Compound & System & Theory & Remark & Result \\
\hline
amorphous InGaZnO_x (In/Ga/Zn molar ratio 2/1/3) & O atom (bonded to 2 In, 1 Ga and 1 Zn; 3.82 Å from the defect) at interstitial H (charge +1; as a hydroxyl; nearest metals Zn at 2.4 Å, In at 2.7 Å, In at 2.7 Å, Zn at 2.9 Å and Zn at 3.0 Å) & DFT (r2SCAN) & such values missed their lab check; a learned potential made the glass; the sign means little, as η is near 1 & quadrupole coupling C_Q of ¹⁷O 2.07 MHz; field-gradient asymmetry η 0.92 \\
amorphous InGaZnO_x (In/Ga/Zn molar ratio 3/2/1) & O atom (of a hydroxyl; neighbours Zn at 2.01 Å (which has 4 O), Ga at 2.03 Å (5 O), Zn at 2.12 Å (4 O); H at 0.992 Å; 0.99 Å from the defect) at interstitial H (charge +1; as a hydroxyl; nearest metals Ga at 2.4 Å, Zn at 2.4 Å, Zn at 2.6 Å, In at 2.6 Å and In at 2.7 Å) & LAK on r2SCAN geometries & such values missed their lab check; a learned potential made the glass & quadrupole coupling C_Q of ¹⁷O -4.84 MHz; field-gradient asymmetry η 0.66 \\
amorphous Ga$_{2}$O$_{3}$ (a-Ga$_{2}$O$_{3}$) & O atom (bonded to 3 Ga; 3.33 Å from the defect) (the lower in coupling of 2 such) at an O vacancy (charge +2; the missing O was bonded to 3 Ga; nearest metals Ga at 1.7 Å, Ga at 2.0 Å, Ga at 2.8 Å, Ga at 3.3 Å and Ga at 3.3 Å) & HSE06 on r2SCAN geometries & such values missed their lab check; a learned potential made the glass; includes a lasting rearrangement of the glass & quadrupole coupling C_Q of ¹⁷O 6.72 MHz \\
amorphous In-Ga oxide (In:Ga = 2:1) & O atom (bonded to 1 In and 2 Ga at 1.91 to 2.10 Å), defect-free, quenched sample 4 & HSE06 on r2SCAN geometries & such values missed their lab check; a learned potential made the glass & quadrupole coupling C_Q of ¹⁷O 4.53 MHz \\
amorphous InGaZnO_x (In/Ga/Zn molar ratio 3/1/2) & O atom (bonded to 1 In, 1 Ga and 2 Zn; 3.32 Å from the defect) at an O vacancy holding one H (charge +1; as H on metal; the missing O was bonded to 1 In and 2 Zn; nearest metals Zn at 1.9 Å, Zn at 2.0 Å, In at 2.1 Å, In at 3.3 Å and Ga at 3.4 Å) & DFT (r2SCAN) & such values missed their lab check; a learned potential made the glass & quadrupole coupling C_Q of ¹⁷O 1.68 MHz; field-gradient asymmetry η 0.38 \\
non-crystalline Ga-Zn oxide of metal composition Ga:Zn = 1:1 & O atom (bonded to 2 Ga and 1 Zn; 3.91 Å from the defect) at interstitial H (charge -1; as a hydroxyl; nearest metals Zn at 2.4 Å, Ga at 2.5 Å, Ga at 2.6 Å, Zn at 2.6 Å and Ga at 2.9 Å) & DFT (r2SCAN) & such values missed their lab check; a learned potential made the glass; metals trap two of the electrons & quadrupole coupling C_Q of ¹⁷O 5.24 MHz; field-gradient asymmetry η 0.58 \\
amorphous In-Ga-Zn oxide (In:Ga:Zn = 10:1:1) & O atom (bonded to 1 In and 2 Ga at 1.87 to 2.07 Å), defect-free, quenched sample 6 & DFT (r2SCAN) & such values missed their lab check; a learned potential made the glass & quadrupole coupling C_Q of ¹⁷O 5.85 MHz; field-gradient asymmetry η 0.29 \\
amorphous In-Ga-Zn oxide (In:Ga:Zn = 5:1:6) & O atom (of a hydroxyl; neighbours In at 2.14 Å (which has 5 O), In at 2.18 Å (6 O), In at 2.59 Å (6 O); H at 1.003 Å; 1.0 Å from the defect) at interstitial H (charge -1; as a hydroxyl; nearest metals In at 2.6 Å, In at 2.6 Å, In at 2.6 Å, Ga at 2.7 Å and Zn at 2.9 Å) & HSE06 on r2SCAN geometries & such values missed their lab check; a learned potential made the glass; it may ionize in a larger cell; metals trap two of the electrons, and in HSE06 such forms are almost never as stable as charge +1; includes a lasting rearrangement of the glass; the sign means little, as η is near 1 & quadrupole coupling C_Q of ¹⁷O -3.75 MHz; field-gradient asymmetry η 0.98 \\
non-crystalline In-Ga oxide of metal composition In:Ga = 1:5 & O atom (bonded to 3 Ga; 3.00 Å from the defect) at an O vacancy holding one H (charge -1; as H on metal; the missing O was bonded to 1 In and 2 Ga; nearest metals Ga at 1.8 Å, In at 2.1 Å, Ga at 2.1 Å, Ga at 3.4 Å and Ga at 3.6 Å) & HSE06 on r2SCAN geometries & such values missed their lab check; a learned potential made the glass; metals trap two of the electrons, and in HSE06 such forms are almost never as stable as charge +1 & quadrupole coupling C_Q of ¹⁷O 4.64 MHz \\
non-crystalline In-Ga oxide of metal composition In:Ga = 1:1 & O atom (bonded to 2 In and 2 Ga; 3.23 Å from the defect) at interstitial H (charge -1; as H on metal; nearest metals Ga at 1.8 Å, In at 2.1 Å, In at 2.3 Å, In at 3.0 Å and Ga at 3.3 Å) & HSE06 on r2SCAN geometries & such values missed their lab check; a learned potential made the glass; usually not the lowest form at this charge & quadrupole coupling C_Q of ¹⁷O 2.50 MHz \\
amorphous In-Ga-Zn oxide (In:Ga:Zn = 1:2:1) & O atom (bonded to 1 In and 2 Ga; 2.89 Å from the defect) at an O vacancy holding one H (charge +1; as H on metal; the missing O was bonded to 1 In, 1 Ga and 1 Zn; nearest metals Ga at 1.8 Å, Zn at 2.3 Å, In at 2.6 Å, Ga at 3.2 Å and Zn at 3.3 Å) & DFT (r2SCAN) & such values missed their lab check; a learned potential made the glass & quadrupole coupling C_Q of ¹⁷O 6.11 MHz; field-gradient asymmetry η 0.53 \\
amorphous In-Ga-Zn oxide (In:Ga:Zn = 2:3:1) & O atom (bonded to 4 Ga; 2.54 Å from the defect) at an O vacancy holding two H (charge 0; as two H on metals; the missing O was bonded to 1 In, 2 Ga and 1 Zn; nearest metals Ga at 2.0 Å, Ga at 2.2 Å, In at 2.3 Å, Zn at 2.8 Å and Ga at 3.4 Å) & HSE06 on r2SCAN geometries & such values missed their lab check; a learned potential made the glass & quadrupole coupling C_Q of ¹⁷O 3.59 MHz \\
non-crystalline Ga-Zn oxide of metal composition Ga:Zn = 2:1 & O atom (bonded to 2 Ga and 1 Zn; to 2 Ga without the defect; 3.09 Å from the defect) at an O vacancy holding one H (charge -1; as H on metal; the missing O was bonded to 3 Ga; nearest metals Ga at 1.5 Å, Ga at 2.0 Å, Zn at 2.7 Å, Ga at 2.8 Å and Zn at 3.4 Å) & HSE06 on r2SCAN geometries & such values missed their lab check; a learned potential made the glass; metals trap two of the electrons & quadrupole coupling C_Q of ¹⁷O -4.19 MHz \\
amorphous Ga-Zn oxide (Ga:Zn = 5:1) & O atom (bonded to 3 Ga; 3.25 Å from the defect) at interstitial H (charge -1; as a hydroxyl; nearest metals Zn at 2.3 Å, Ga at 2.3 Å, Ga at 2.4 Å, Ga at 2.7 Å and Ga at 3.0 Å) & LAK on r2SCAN geometries & such values missed their lab check; a learned potential made the glass; metals trap two of the electrons; includes a lasting rearrangement of the glass & quadrupole coupling C_Q of ¹⁷O 5.03 MHz \\
amorphous InGaZnO_x (In/Ga/Zn molar ratio 4/2/3) & O atom (bonded to 1 In, 1 Ga and 2 Zn; 3.18 Å from the defect) at an O vacancy holding one H (charge -1; as H on metal; the missing O was bonded to 1 In, 1 Ga and 2 Zn; nearest metals Ga at 1.7 Å, Zn at 1.9 Å, Zn at 1.9 Å, In at 2.6 Å and Ga at 3.2 Å) & HSE06 on r2SCAN geometries & such values missed their lab check; a learned potential made the glass; metals trap two of the electrons, and in HSE06 such forms are almost never as stable as charge +1 & quadrupole coupling C_Q of ¹⁷O 3.55 MHz \\
non-crystalline Ga-Zn oxide of metal composition Ga:Zn = 1:2 & O atom (bonded to 1 Ga and 3 Zn; 2.99 Å from the defect) at an O vacancy holding one H (charge +1; as H on metal; the missing O was bonded to 1 Ga and 3 Zn; nearest metals Ga at 1.7 Å, Zn at 2.2 Å, Zn at 2.3 Å, Zn at 2.6 Å and Zn at 3.4 Å) & HSE06 on r2SCAN geometries & such values missed their lab check; a learned potential made the glass & quadrupole coupling C_Q of ¹⁷O -4.00 MHz \\